Formula & Space group & Functional & Electrons outside the atoms per formula unit \\
\hline
Ca$_{12}$Pd$_6$Sn & Im-3, no. 204 & r2SCAN & 0.26 \\